Simulation summary

r2SCAN+rVV10 with HSE06 band edges run on ZrSi2(010) deposited on Sr3SiO(010) (remark: this method failed a lab check: a barrier's change between two metals on one substrate) finished: electron barrier height = 0.77 eV, hole barrier height = -0.09 eV
r2SCAN+rVV10 with HSE06 band edges run on P63/mmc Tl(0001) on I-42d CuPN2(100) (remark: this method failed a lab check: a barrier's change between two metals on one substrate) finished: electron barrier height = 2.13 eV, hole barrier height = 1.16 eV